Calculated properties

We ran PET-OMat-S (machine-learned potential) on Ni₃PtCo₃ (R3m) (uniaxially strained by +2% along [0001]) and found that its volume is 11.9 Å³/atom.

We ran PET-MAD-S 1.6+D3(BJ) (machine-learned potential) on Mg₄SSe₃ (Pm) and found that its volume is 25.0 Å³/atom.